{"formula": "bare NiAl(110)", "case": "surface Al atom (bonded to 2 Ni and Al, and to 2 F and Cl of the adsorbate; 1.5 Å above the adsorbate-free surface's top heavy atom) beside reacted ClF3 (split into Cl (on Al and Ni) and 3 × F (on Al)), coverage 1.08 per nm²", "xc": "r2SCAN+rVV10", "remark": "other products may be lower", "shortest Al–Ni bond length [Å]": 2.37, "longest Al–Ni bond length [Å]": 2.74, "aluminum–aluminum bond length [Å]": 2.90, "shortest Al–F_ads bond distance [Å]": 1.65, "longest Al–F bond length to the adsorbate [Å]": 1.85, "Al–Cl bond length to the adsorbate [Å]": 2.34}